Computed values

formula, case, method, Voronoi spin population of the atom [electrons]
diamond cubic elemental silicon, "interstitial Ir (Irᵢ), charge 0, spin 1/2, about Cs symmetry, nucleus: Si with 4 Si at 2.33 to 2.53 Å and 1 Ir at 2.38 Å, 4.69 Å from the atom with the most spin", DD-PBE0 on HSE06 geometries, 0.118